First-principles data

According to HISS, Ca2Co2BSi (space group Immm) has a DOS within ~0.2 eV of E$_{F}$ of 0.306 states/eV per atom.